Calculations on CH2C(C)CH* → CH2CC* + CH* on CN/Ru(0001) (CN precoverage = 3.9 nm⁻²) (1.02 nm² cell) with RPBE//rev-vdW-DF2 yield a reaction barrier measured from the adsorbed reactant of 0.54 eV and a transition-state destabilization relative to the clean surface, both energies referenced to the gas (positive = less stable) of 0.54 eV.